Computed values

## Na₂Rb₂TeSe (P4mm, No. 99)
r2SCAN+rVV10 results
electron DOS mass m_de: 0.26 m_0
conduction-band effective DOS at 300 K: 3.3e+18 cm⁻³
energy separation to the next conduction band: 1.11 eV
hole effective mass m_p*: 1.6 m_0
density of states effective mass of holes: 4.1 m_0
valence band effective density of states N_v at 300 K: 2.1e+20 cm⁻³

## francium lutetium fluoride FrLuF₄ (C2/c, No. 15)
r2SCAN results
atomic volume: 22.1 A^3/atom

## Cu₆Zn₂Sn intermetallic (C2/m, No. 12)
r2SCAN results
n(Cu 3d) per atom summed over filled states: 9.8
Cu 3d-band center vs. E_F (occupied states): -3.30 eV
n(Zn 3d) per atom summed over filled states: 10
Zn 3d-band center vs. E_F (occupied states): -7.86 eV
n(Sn 5s) per atom summed over filled states: 1.6
Sn 5s-band center vs. E_F (occupied states): -8.12 eV

## Ni2Pd5Al (Pbam)
r2SCAN results
atomic volume: 13.8 A^3/atom

## HfNbRh₆ intermetallic (P4/mmm, No. 123)
r2SCAN results
Rh–Rh nearest-neighbor distance: 2.71 angstrom
minimum Nb–Rh interatomic distance: 2.73 angstrom
minimum Hf–Rh interatomic distance: 2.75 angstrom

## cadmium(II) selenide (P6₃/m, No. 176)
r2SCAN+rVV10 results
m_e* in the ab plane: 0.17 m_0
m_e* along c: 0.13 m_0
experiment: CdSe (P63mc): electron mass = 0.13 m_e (in the basal plane, perpendicular mass, used for density of states); CdSe (wurtzite, P63mc): electron mass = 0.13 m_e (along c)

## gadolinium yttrium oxide Gd₇YO₁₂ (I2₁2₁2₁, No. 24)
r2SCAN results
net magnetization: 0.35 μ_B/atom

## RbHS₃ (P2₁, No. 4)
r2SCAN+rVV10 results
theoretical direct-gap volume deformation potential a_V: 0.65 eV
bulk modulus (K): 15.8 GPa

## lanthanum rhodium tin phosphide LaRh₂SnP (P4/nmm, No. 129)
r2SCAN results
principal EFG component V_zz at the La site: -4.36 ×10²¹ V/m²
asymmetry parameter of the electric field gradient at La: 0.00
abs(C_Q) for La: 21.7 MHz
La NQR frequency ν_NQR (highest line): 4.65 MHz
principal EFG component V_zz at the Sn site: -2.17 ×10²¹ V/m²
asymmetry parameter of the electric field gradient at Sn: 0.00

## calcium yttrium zinc silicide Ca₂YZn₄Si₄ (Immm, No. 71)
r2SCAN results
R(450 nm): 47 %
R(550 nm): 43 %
R(633 nm): 43 %
R(650 nm): 43 %

## PtAsTe (P2₁3, No. 198)
r2SCAN results
electronic density of states N(E_F) with SO coupling: 0.51 per eV per atom

## calcium silver fluoride Ca₂AgF₆ (P-1, No. 2)
HSE06 results
theoretical smallest direct gap: 3.03 eV

## Te2Br (Pnma)
r2SCAN+rVV10 results
E_f: -0.18 eV per atom
experiment: Te2Br (phase not stated): formation enthalpy = -48.22 kJ/mol (298.15 K, e.m.f.)

## Ba5Eu8Zn4O21 (I4/m)
r2SCAN results
electron effective mass: 22.00 m_0

## La2Au3Ga4Al (P-4m2)
r2SCAN results
bare plasma frequency ω_pl: 4.68 eV
root-mean-square Fermi velocity: 6.99 ×10⁵ m/s
product of resistivity and mean free path: 16.7 ×10⁻¹⁶ Ω m²
ω_p,min: 3.42 eV
largest principal plasma frequency: 5.19 eV
best-axis ρλ: 13.6 ×10⁻¹⁶ Ω m²

## VMnRh₄Ga₂ intermetallic (P4/mmm, No. 123)
r2SCAN results
volume-specific absorption cross-section σ_abs/V of a small sphere in H₂O (400–700 nm): 11 μm²/μm³
volume-specific absorption cross-section σ_abs/V of a small sphere in H₂O (700–1350 nm): 4.0 μm²/μm³

## Sr₅Pd₂Ag intermetallic (I4/mcm, No. 140)
r2SCAN results
spectral width of the indefinite-permittivity range: 0.00 eV
average interband ε₂ between 800 and 2500 nm: 28

## Sc2Rh3Ir3B4 (P2/m)
r2SCAN results
E_f: -0.70 eV per atom

## rubidium bismuth gold chloride Rb₂BiAuCl₆ (P1, No. 1)
r2SCAN+rVV10 results
minimum Au–Cl interatomic distance: 2.28 angstrom
minimum Bi–Cl interatomic distance: 2.57 angstrom
minimum Rb–Cl interatomic distance: 3.25 angstrom

## SnSr₂GeTe₄ (P2/m, No. 10)
r2SCAN results
r2SCAN E_g w/o SOC: 1.44 eV

## chalcopyrite-type CuPN₂
r2SCAN results
Pugh's ratio B/G: 2.05
compressional wave velocity: 8.29 km s⁻¹
transverse speed of sound: 4.50 km s⁻¹
average acoustic velocity: 5.03 km s⁻¹
θ_D: 705 K
theoretical minimum κ_L: 2.1 W/(m K)

## niobium telluride Nb₇Te₁₂ (C2/m, No. 12)
HSE06 results
theoretical E_gap: 0.00 eV

## thallium chromium vanadium selenide Tl₃Cr₂VSe₆ (C2/m, No. 12)
r2SCAN results
minimum Cr–Se interatomic distance: 2.58 angstrom
minimum V–Se interatomic distance: 2.59 angstrom
minimum Tl–Se interatomic distance: 3.23 angstrom

## Ta₂O₉S₂ (P2₁/c, No. 14)
r2SCAN results
energy above hull (E_hull): 0.0 meV atom⁻¹
atomisation energy per atom: 5.83 eV per atom
theoretical density: 5.20 g/cm3
energy of formation including the spin-orbit interaction: -2.177 eV per atom